Computed values

uncovered monoclinic HfO2(-111), reaction SiMe2(NMe2)2 → SiMe2(NMe2)* + NMe2* (dissociative adsorption), 1.31 nm² supercell / ωB97M-V//r2SCAN+rVV10 (remark: r2SCAN+rVV10 missed its lab check on barriers) / energy barrier measured from the adsorbed state 0.48 eV / reverse barrier 0.50 eV / energetic span of the reaction path (largest rise from any state to a later one) 0.48 eV
diamond(001)-2×1 with H on all other surface sites, reaction C2H2(g) → C2H2* (addition to dangling bonds; one C atom bonds to the bare site) at a bare C atom, H on an adjacent C, 1.01 nm² surface cell / RPBE//r2SCAN+rVV10 (remark: r2SCAN+rVV10 missed its lab check on barriers) / energy barrier measured from the adsorbed state 0.46 eV / transition state energy with respect to the isolated reactants 0.46 eV / reverse barrier 1.19 eV